Simulation summary

We ran r2SCAN meta-GGA on P substituting for Ru at the Σ5 (210)[001] symmetric tilt grain boundary in RuAl with the CsCl structure (most stable site, one solute atom per 1.19 nm²) and found that its distance between the phosphorus solute and its closest ruthenium neighbor is 2.29 Å, its distance between the phosphorus solute and its closest aluminum neighbor is 2.61 Å, its Bader charge on the P solute atom is -0.48 e and its phosphorus solute atomic volume from Voronoi analysis is 13.2 Å3. We ran r2SCAN meta-GGA on P at the (11-24)[1-100] symmetric tilt grain boundary in hcp Ru (most stable site, one solute atom per 0.65 nm²) and found that its distance between the phosphorus solute and its closest ruthenium neighbor is 2.23 Å, its Bader charge on the P solute atom is -0.21 e and its phosphorus solute atomic volume from Voronoi analysis is 11.1 Å3.